DFT results

| compound | symmetry | case | functional | cell volume per atom [Å3/atom] |
|---|---|---|---|---|
| ZrTiN2 | P4/mmm, no. 123 | +3% uniaxial strain along [001] | PET-MAD-S 1.6 (machine-learned potential) | 11.2 |
| In4Se3S | P3m1 | - | PET-MAD-S 1.6+D3(BJ) (machine-learned potential) | 28.4 |